Computed values

According to PBE+D3, ordered Ge₂.₅Si₀.₅N₄ (I-4) has a calculated largest gap near E_F of 2.284 eV and a calculated occupied-unoccupied gap of 2.284 eV.